Computed values

At the DFT (PBE) level, the (101̄0) surface plane of 2H-Si₀.₅Ge₀.₅ (3.4-Å-thick slab passivated with hydrogen) shows an EA of 3.30 eV.

According to DFT (PBE), the (110) surface of Nb2Cr2CN (P4mm) (6.4 Å film) (remark: doubtful) has a workfunction of 3.90 eV.

At the HSE06 hybrid DFT level, the (110) surface plane of anatase-type O₂Zr (7.1 Å thick layer) shows an IP of 6.96 eV.

According to AM05, the (110) surface plane of cubic Na₃Sb (Fm3̄m) (5.3 Å thick layer) has a theoretical smallest valence-to-conduction band gap at the same k-point of 0.585 eV. Measurements on Na3Sb (hexagonal, P63/mmc) find a band gap of 1.1 eV (n-type photocathode).